According to rev-vdW-DF2//r²SCAN+rVV10, the reaction Si-H* + InMe3 → Si-InMe2* + CH4 (ligand exchange on a hydrogen-ended surface) on Si(100)-2×1 with both atoms of every dimer capped by a single H (surface cell area 1.18 nm²) (remark: not checked against measurements) has an activation barrier (from the adsorbed state) of 1.00 eV, a transition-state energy (relative to the separated reactants) of 0.56 eV, a reverse barrier (from the adsorbed products) of 1.90 eV and an overall barrier (largest rise from any state to a later one, desorption included) of 1.00 eV.
At the rev-vdW-DF2//r²SCAN+rVV10 level, the reaction O-Si(nPr)(OMe)2* + H2O + H2O → O-Si(nPr)(OH)(OMe)* + MeOH + H2O (co-reactant's ligand exchange; following O-H* + Si(nPr)(OMe)3 → O-Si(nPr)(OMe)2* + MeOH; the grafted Si is bonded to one O of the surface) on α-cristobalite SiO2(101) with single silanols (one OH per surface Si) at 4.9 per nm² (surface cell area 1.63 nm²) (remark: r2SCAN+rVV10 missed its lab check on barriers) shows an activation barrier (from the adsorbed state) of 1.33 eV, a transition-state energy (relative to the separated reactants) of 0.19 eV, a reverse barrier (from the adsorbed products) of 1.08 eV and an overall barrier (largest rise from any state to a later one, desorption included) of 1.33 eV.
At the HSE06-D3(BJ)//r²SCAN+rVV10 with a ωB97M-V cluster correction level, the etch step (*N)2(*NH)SiCl + HF(g) + NH3(g) → (*N)2(*NH)SiF + HCl(g) + NH3(g) (HF replacing Cl, with NH3 as the proton's relay) on β-Si3N4(0001) at surface densities of 6.0 Cl nm⁻² and 6.0 NH nm⁻² (1.50 nm² supercell) (remark: r2SCAN+rVV10 missed its lab check on barriers; a higher saddle may lie on the way; the saddle covers only a later part of the step) shows an activation barrier (from the adsorbed state) of 0.89 eV, a transition-state energy (relative to the separated reactants) of 0.11 eV and an overall barrier (largest rise from any state to a later one, desorption included) of 0.89 eV.
At the rev-vdW-DF2//r²SCAN+rVV10 level, the reaction O-H* + Mo(PhEt)2 → O-Mo(PhEt)(PhEt·H)* (Mo(PhEt)2 = bis(ethylbenzene)molybdenum) at a full inhibitor layer of aniline (bound by aniline + OH* → C6H6N* + H2O; 4.5 per nm²) on OH-terminated amorphous Al2O3 (7.2 OH nm⁻²) (1.11 nm² surface unit cell) (remark: not checked against measurements; a structure isn't fully relaxed; a surface atom is drawn up, over an unknown barrier; crowded by its periodic images; from a constrained structure, not a true saddle; one patch of a glass that a learned potential made; the slab has a lower form) shows an activation barrier (from the adsorbed state) of 9.56 eV.
At the ωB97M-V//r²SCAN+rVV10 level, the etch step *HfF5 + *O + HF(g) + H2O(g) → *HfF5-F + *O-H + H2O(g) (HF splitting its H-F bond over HfF5 and O, with H2O as the proton's relay) on amorphous HfO2 surface with an F coverage of 6.7 nm⁻² (at a site where one Hf atom starts bonded to F at 1.89, F at 2.06, F at 2.09, F at 2.15, F at 2.16, O at 1.96 Å, 1.19 nm² cell) (remark: not checked against measurements; a barrierless path may exist; a higher saddle may lie on the way; a lower path may exist; one patch of a glass that a learned potential made; one site of one small amorphous model; the saddle may be that of another motion; the surface is metastable, as it has a lower form) shows an activation barrier (from the adsorbed state) of 0.80 eV, a transition-state energy (relative to the separated reactants) of -1.10 eV and a reverse barrier (from the adsorbed products) of 0.38 eV.
At the rev-vdW-DF2//r²SCAN+rVV10 level, the reaction H* + H* → H2(g) (recombinative desorption) at the two atoms of one dimer (Ge-H and Ge-H) on otherwise clean Si(001)-2×1, with its top two layers of Ge (surface cell area 2.36 nm²) (remark: r2SCAN+rVV10 missed its lab check on barriers; a higher saddle may lie on the way; other bonds change too; the surface rearranged as it relaxed) shows an activation barrier of 1.72 eV and a reverse barrier (from the adsorbed products) of 0.98 eV.
At the rev-vdW-DF2//r²SCAN+rVV10 level, the reaction Si2H6(g) → Si2H5* + H* (dissociative adsorption) at the two atoms of one dimer (bare Ge and bare Ge) on clean Ge(001)-2x1 with its in-plane lattice constant changed by −3.0% (surface cell area 2.41 nm²) (remark: r2SCAN+rVV10 missed its lab check on barriers) shows an activation barrier (from the adsorbed state) of 0.56 eV, a transition-state energy (relative to the separated reactants) of 0.17 eV, a reverse barrier of 1.51 eV and an overall barrier (largest rise from any state to a later one) of 0.56 eV.
According to RPBE//r²SCAN+rVV10, the etch step Cl2(g) → 2 Cl (each on 1 Ir) (Cl2 breaking its Cl-Cl bond) on bare IrO2(110) (1.20 nm² cell) (remark: not checked against measurements; the saddle may be that of another motion) has an activation barrier (from the adsorbed state) of 0.08 eV and a transition-state energy (relative to the separated reactants) of -0.65 eV.
At the rev-vdW-DF2//r²SCAN+rVV10 level, the reaction Pb (adatom) + Ge (top layer) → Pb (top layer) + Ge (adatom) (an adatom's exchange into the top layer) on clean Si(001)-2×1, with its top layer of Ge (2.36 nm² cell) (remark: not checked against measurements; a spin crossing wasn't calculated; a structure isn't fully relaxed; its electronic state is in doubt) shows an activation barrier of 1.16 eV and a reverse barrier of 0.47 eV.
At the HSE06-D3(BJ)//r²SCAN+rVV10 level, the reaction Si-H* + SiMe3(NMe2) → Si-SiMe3* + HNMe2 (SiMe3(NMe2) = (dimethylamino)trimethylsilane) on fully H-covered 4H-SiC(0001) with one adatom on each top Si site (0.98 nm² surface unit cell) (remark: r2SCAN+rVV10 missed its lab check on barriers; on the hexagonally stacked one of this polytype's two terraces) shows an activation barrier (from the adsorbed state) of 2.71 eV and a transition-state energy (relative to the separated reactants) of 2.16 eV.
According to rev-vdW-DF2//r²SCAN+rVV10, the reaction C4H9O2* + H2O → C4H10O2 + OH* at a full inhibitor layer of butanal (bound by butanal + H* → C4H9O*; 3.0 per nm²) on hydroxylated m-ZrO2(-111) with 4.5 × 10¹⁴ bridging OH/cm² (1.33 nm² surface unit cell) (remark: r2SCAN+rVV10 missed its lab check on layers' densities and losses; a higher saddle may lie on the way) has an activation barrier (from the adsorbed state) of 1.24 eV and a transition-state energy (relative to the separated reactants) of 0.07 eV.
According to rev-vdW-DF2//r²SCAN+rVV10, the etch step *ReF4 + *F → ReF5(g) (the Re is an adatom, and takes F from the terrace) on Re(0001) with a terrace F coverage of 1.0 nm⁻² (surface unit cell of 1.05 nm²) (remark: not checked against measurements; a higher saddle may lie on the way) has an activation barrier of 0.70 eV and a reverse barrier (from the adsorbed products) of 0.14 eV.
At the rev-vdW-DF2//r²SCAN+rVV10 level, the reaction [C6H6N]* + MoCl5 → Cl* + [C6H6N]MoCl4 at a full inhibitor layer of aniline (bound by aniline + OH* → C6H6N* + H2O; 3.9 per nm²), less one molecule per cell, on amorphous Ta2O5 with 4.7 OH per nm² (1.27 nm² cell) (remark: not checked against measurements; an unconfirmed saddle; one patch of a glass that a learned potential made; the adsorbed precursor is ionized, so this holds only at about one per cell; the slab has a lower form) shows an activation barrier (from the adsorbed state) of 0.72 eV.